Simulation summary

Q: What does r²SCAN give for Sc₂Mg₂Zn (space group I4/mmm)?
A: The net magnetic moment μ is 0.0 Bohr magnetons per atom.